Q: What does r2SCAN+U (U by linear response) give for VS₃ (vanadium sulfide) in #11 (element: V)?
A: The r2SCAN+U band gap (own U, no V) is 0.00 eV.